Computed values

Hf3TiO8 (I-42m)
functional: r2SCAN
formation energy: -3.65 eV per atom

Sn3GeO5 (No. 4), holes
functional: HSE06 + SOC
highest power factor over relaxation time (with a coefficient of at least 100 microvolt per K, 300 K): 3.9 ×10¹⁰ W/(m K² s)

Ag3YP2S8 (No. 15), holes
functional: HSE06 + SOC
Seebeck coefficient at 300 K (doping 1e+18 per cm³): 678 μV/K
Seebeck coefficient at 300 K (doping 1e+19 per cm³): 480 μV/K
Seebeck coefficient at 300 K (doping 1e+20 per cm³): 282 μV/K
Seebeck coefficient at 300 K (doping 1e+21 per cm³): 85 μV/K

ThNBr (P4/nmm)
functional: r2SCAN+rVV10
volume: 21.2 Å³ per atom